{"formula": "reaction CHC* → CH* + C* on Al-terminated D023-ZrAl3(110)", "xc": "harmonic transition-state theory on RPBE//rev-vdW-DF2", "remark": "the saddle has no imaginary mode on a rigid slab", "log10 k_fwd (s⁻¹) at 200 °C": -0.4, "log10 k_fwd (s⁻¹) at 300 °C": 2.0, "log10 k_fwd (s⁻¹) at 400 °C": 3.6, "log10 of the site-normalized backward rate constant in s⁻¹ at unit coverages, 300 °C": 2.0}
{"formula": "rutile-type GeO2(110) bearing 5.6 terminal F/nm² and 5.6 bridging F/nm² after fluorination", "case": "etch step *GeF + *O + HF(g) + HF(g) → *GeF-F + *O-H + HF(g) (HF splitting its H-F bond over GeF and O, with a second HF as the proton's relay), 1.07 nm² supercell", "xc": "r2SCAN+rVV10", "remark": "not checked against measurements; sensitive to the slab's thickness", "simultaneous adsorption energy of both reactant molecules (below zero when bound) [eV]": -0.81}
{"formula": "surface-fluorinated α-Al2O3(0001), 10.2 F nm⁻²", "case": "reaction Al* + F* + SiCl4(g) → AlCl* + SiFCl3(g) at a top Al atom (originally bonded to 3 F and 3 O), after surface restructuring, in a cell of 1.37 nm²", "xc": "RPBE//r2SCAN+rVV10", "remark": "not checked against measurements; the surface has many rebuilt forms, and lower ones may exist", "reaction energy of the ligand's uptake [eV]": -0.37}
{"formula": "GaAlSb2 (gallium aluminum antimonide)", "sg": "No. 115", "case": "W-for-Al substitution, alloy with ordered site occupancies", "xc": "r2SCAN+rVV10 with HSE06 band edges", "remark": "spin-orbit coupling matters here, and is left out; less sure for a partly filled d or f shell; a charge may not be stable", "acceptor level (0/−) above E_v [eV]": 1.03, "acceptor level (0/−) below E_c [eV]": 0.06}
{"formula": "bare Ru(0001)", "case": "band of the rock of CH3 bonded to C (mixed with the Ru-O stretch of O bonded to C and Ru; skeletal bend at C bonded to two C, O and Ru; the lower in wavenumber of 2 such; one mode per cell) at the reacting site after the step Cu(acac)2 → Cu(acac)* + acac*, 1.0 nm² cell", "xc": "r2SCAN+rVV10", "remark": "such values missed their lab check in r2SCAN+rVV10; the product may have lower forms", "harmonic frequency ω [cm^-1]": 556, "harmonic wavenumber with deuterium substituted for hydrogen [cm^-1]": 500}
{"formula": "one S atom on a suspended h-BN monolayer with a V_B whose 3 rim atoms are O-substituted", "xc": "rev-vdW-DF2 on r2SCAN+rVV10 geometries", "remark": "r2SCAN+rVV10 missed the one such barrier measured; bonds of the sheet break open; the atom probably desorbs more easily than it passes; partly strain, at r2SCAN+rVV10's lattice constant", "sheet-crossing barrier E_b referenced to the landing site [eV]": 2.35}
{"formula": "aminated m-HfO2(001) (3.8 bridging NH2, 3.8 bridging OH per nm²) with adsorbed Si2Cl6", "case": "molecular adsorption, coverage 0.95 nm⁻²", "xc": "r2SCAN+rVV10", "remark": "the surface is metastable, as it has a lower form", "total Bader charge summed over the adsorbate atoms, net of nuclear charge [e]": 0.05, "shift in the local vacuum level above the surface upon adsorption [eV]": 1.07}
{"formula": "niobium trialuminide", "sg": "No. 139", "case": "Ir-for-Al substitution, most stable of the symmetry-inequivalent sites", "xc": "RPBE on r2SCAN geometries", "remark": "not checked against measurements", "dissolution energy of Ir with elemental bulk Ir and Al as reference states [eV]": 0.05}